Computed values

Hf3Zn5 (space group Pmmm, No. 47) was studied in hybrid DFT (HSE06), where its calculated band gap equals 0.0 eV.
BrFRb (space group I4/mmm, No. 139) was studied in DFT (PBEsol), where its calculated band gap equals 2.2 eV.
Experiment gives unstrained Cu2GeSe4Zn (phase not stated) a band gap of 1.57 eV (300 K, direct, average or recommended value). Within hybrid DFT (HSE06), stannite-type Cu2GeSe4Zn (under uniaxial strain of +1% in the [110] direction) is found to have a calculated band gap of 0.8 eV.
Within r²SCAN+rVV10, ordered VMoSe0.5Te3.5 (space group P3m1, No. 156) (keeping the W2Mo2SeTe7 lattice) is found to have a calculated band gap of 0.0 eV.